Computed values

C6H14ClNO3Zn (P-1, no. 2) was studied in r2SCAN+rVV10 shifted to the HSE06 gap, where its refractive index at 589 nm nearly parallel to a* equals 1.61, its index of refraction at 589 nm along a principal axis tilted 5° from b equals 1.62 and its n at 589 nm along the indicatrix axis 4° from the crystallographic c axis equals 1.65. Within r2SCAN+rVV10 shifted to the HSE06 gap, La3YTe6 (Pnnm, no. 58) is found to have a refractive index for 589 nm light polarised parallel to the a-axis of 3.61, an index of refraction for b-polarized light (589 nm) of 3.73 and a refractive index nc at 589 nm of 3.85.